First-principles data

Al₂GaInCu₄O₈ in No. 10 / MACE-MPA-0+D3(BJ) (machine-learned potential) / bulk elastic modulus 153 GPa
NbTa₂C₂Si in No. 107 / PET-OMat-S (machine-learned potential) / bulk elastic modulus 195 GPa